How well do first-principles methods describe TlVO2(SeO3) (Pna21)?

Density
- calculated, DFT-r2SCAN: 5.61 g/cm³
- expt.: 5.616 g/cm³ (single crystal, calculated from X-ray cell, X-ray diffraction)